First-principles data

r2SCAN meta-GGA run on orthorhombic LiAlMnO₄ (space group Pnma) finished: net magnetization = 0.43 μB per atom